## CdHg2LiF8 [P-1, triclinic]
r2SCAN results
calculated electronic band gap Eg with SOC included: 0.00 eV